Computed values

At the r2SCAN level, half-Heusler LiZnAs (F-43m) shows a Li RMS displacement per axis at 298 K of 0.124 Å, a Zn RMS displacement per axis at 298 K of 0.098 Å and an As RMS displacement per axis at 298 K of 0.082 Å.
At the r2SCAN level, orthorhombic diruthenium trisilicide shows a Ru RMS displacement per axis at 298 K of 0.050 Å and a Si RMS displacement per axis at 298 K of 0.081 Å.
According to r2SCAN, pseudobrookite-type magnesium dititanate has a Mg RMS displacement per axis at 298 K of 0.071 Å, a Ti RMS displacement per axis at 298 K of 0.063 Å and an O RMS displacement per axis at 298 K of 0.078 Å.
At the r2SCAN level, La6Mg23P (No. 225) shows a La RMS displacement per axis at 298 K of 0.104 Å, a Mg RMS displacement per axis at 298 K of 0.116 Å and a P RMS displacement per axis at 298 K of 0.110 Å.
At the r2SCAN+U level, Ba3Fe2TiO9 (No. 186) shows a Ba RMS displacement per axis at 298 K of 0.075 Å, a Fe RMS displacement per axis at 298 K of 0.064 Å, a Ti RMS displacement per axis at 298 K of 0.061 Å and an O RMS displacement per axis at 298 K of 0.081 Å.
At the r2SCAN level, MgZnPdF6 (P-31c) shows a Mg RMS displacement per axis at 298 K of 0.086 Å, a Zn RMS displacement per axis at 298 K of 0.088 Å, a Pd RMS displacement per axis at 298 K of 0.075 Å and a F RMS displacement per axis at 298 K of 0.102 Å.
At the r2SCAN+rVV10 level, Ba2MnTe3 (Pnma) shows a Ba RMS displacement per axis at 298 K of 0.117 Å, a Mn RMS displacement per axis at 298 K of 0.118 Å and a Te RMS displacement per axis at 298 K of 0.114 Å.
According to r2SCAN, NaSrP3O9 (P-1) has a Na RMS displacement per axis at 298 K of 0.127 Å, a Sr RMS displacement per axis at 298 K of 0.090 Å, a P RMS displacement per axis at 298 K of 0.082 Å and an O RMS displacement per axis at 298 K of 0.110 Å.